| formula | symmetry | system | method | remark | result |
|---|---|---|---|---|---|
| AlIn4P3Sb2 | Imm2, orthorhombic | 6 GPa | DFT-r2SCAN | - | minimum optical phonon frequency ω_min at the Γ point (imaginary modes negative) 22.10 1/cm |
| RhZrHf2 | P4/mmm, tetragonal | - | DFT-PBEsol | - | minimum optical phonon frequency ω_min at the Γ point (imaginary modes negative) 84.40 1/cm |
| HfAg2I6 | R-3, rhombohedral | - | r2SCAN+D3(BJ) | - | minimum optical phonon frequency ω_min at the Γ point (imaginary modes negative) 19.29 1/cm |
| Al3Sc2Ge | R-3m, rhombohedral | - | HISS | - | minimum optical phonon frequency ω_min at the Γ point (imaginary modes negative) 120.4 1/cm |
| Ga2Ni3Mn | P-3m1, trigonal | - | DFT-PBEsol | - | minimum optical phonon frequency ω_min at the Γ point (imaginary modes negative) 97.44 1/cm |
| WYN3 | Pmc21, orthorhombic | - | DFT-PBEsol | - | minimum optical phonon frequency ω_min at the Γ point (imaginary modes negative) 86.30 1/cm; average ε∞ 9.446; direction-averaged n(0) 3.074 |
| omega-Nb | P6/mmm, hexagonal | ε_[1-100] = -1.5%, uniaxial | GFN1-xTB (tight binding) | - | minimum optical phonon frequency ω_min at the Γ point (imaginary modes negative) -118.2 1/cm |
| InCd2AgS4 | I-42m, tetragonal | under biaxial strain of -4.5% in the (001) plane | DFT-HSE06 | - | minimum optical phonon frequency ω_min at the Γ point (imaginary modes negative) 43.58 1/cm |
| Rh3Sc | P63/mmc, hexagonal | - | MACE-MPA-0 (machine-learned potential) | - | minimum optical phonon frequency ω_min at the Γ point (imaginary modes negative) 85.91 1/cm |
| CdHg4SeTe4 | R3m, rhombohedral | - | GAM | - | minimum optical phonon frequency ω_min at the Γ point (imaginary modes negative) 15.87 1/cm |
| CuRuZrSc | F-43m, cubic | - | MACE-MPA-0 (machine-learned potential) | - | minimum optical phonon frequency ω_min at the Γ point (imaginary modes negative) 109.3 1/cm |
| ZrS3 | P21/m, monoclinic | - | GFN1-xTB (tight binding) | doubtful: it relaxed to a cell whose proportions differ from the given one's by over 8% | minimum optical phonon frequency ω_min at the Γ point (imaginary modes negative) 78.48 1/cm |